Simulation summary

[r²SCAN+rVV10] C2H6CuISe [No. 14]: m_h* (2° from c) = 1.8 m_e, effective mass of holes at 2° to the bc-plane normal = 3.0 m_e, hole eff. mass (b direction) = 8.6 m_e
[r2SCAN meta-GGA] IrO6SrTe [No. 149]: m_h (∥ ab) = 3.0 m_e, effective mass of holes in the c direction = 23 m_e
[r²SCAN+rVV10] C4H5O2N3 [No. 4]: hole effective mass along the a axis = 1.6 m_e, hole eff. mass (b direction) = 11 m_e
[r2SCAN meta-GGA] O21Tl2V8 [No. 12]: hole eff. mass (b direction) = 1.6 m_e, effective mass of holes at 5° to the bc-plane normal = 24 m_e
[r2SCAN meta-GGA] CsF6PtRb [No. 163]: m_h (∥ ab) = 41 m_e, effective mass of holes in the c direction = 22 m_e
[r2SCAN meta-GGA] Na4Be2SnSi6O18·2H2O [C2/c]: hole effective mass at 25 degrees from the direction perpendicular to the ab plane = 3.9 m_e, m_h* at 3° from [10−1] = 6.9 m_e, hole eff. mass (b direction) = 11 m_e
[r2SCAN meta-GGA] lanthanum tungsten nitride [No. 40]: hole effective mass along the a axis = 0.53 m_e, effective mass of holes in the c direction = 2.2 m_e, hole eff. mass (b direction) = 4.4 m_e
[r2SCAN meta-GGA] BaEr2O10Si3 [No. 11]: hole eff. mass (b direction) = 5.4 m_e, m_h* at 13° from [10−1] = 8.0 m_e, m*_h (∥ [101]) = 11 m_e
[r2SCAN meta-GGA] AlCa2InS5 [No. 36]: effective mass of holes in the c direction = 0.85 m_e, hole effective mass along the a axis = 2.4 m_e, hole eff. mass (b direction) = 5.9 m_e
[r2SCAN meta-GGA] Cs2O7Pu2 [No. 12]: hole effective mass along the a axis = 1.4 m_e, hole eff. mass (b direction) = 2.0 m_e
[r2SCAN meta-GGA] F4K [No. 127]: m_h (∥ ab) = 5.5 m_e, effective mass of holes in the c direction = 26 m_e
[r2SCAN meta-GGA] Tl4Sb2O5 [Cm]: hole mass 8° off the a-axis = 1.1 m_e, hole eff. mass (b direction) = 3.0 m_e, hole effective mass at 8 degrees from the direction perpendicular to the ab plane = 7.4 m_e
[r2SCAN meta-GGA] Ca2KO6Pu [No. 146]: m_h (∥ ab) = 15 m_e, effective mass of holes in the c direction = 16 m_e
[r2SCAN meta-GGA] Cu2K3O4 [No. 63]: effective mass of holes in the c direction = 4.7 m_e
[r²SCAN+U] F4MnSr [No. 140]: m_h (∥ ab) = 23 m_e, effective mass of holes in the c direction = 4.6 m_e
[r2SCAN meta-GGA] CuScSe3Sr [No. 63]: hole effective mass along the a axis = 0.31 m_e, effective mass of holes in the c direction = 0.98 m_e, hole eff. mass (b direction) = 1.8 m_e